DFT results

wurtzite GaN in P63mc, Mn on Ga's site next to a vacancy of N, charge 0, spin 5/2, about Cs symmetry, nucleus: Ga with 4 N at 1.94 to 1.97 Å, 5.13 Å from the atom with the most spin by PBEsol on HSE06 geometries (remark: the isotropic part lacks core polarization) → A_iso(⁶⁹Ga) 7.75 MHz, b(⁶⁹Ga) (axial hf term, A∥ = a + 2b) 0.68 MHz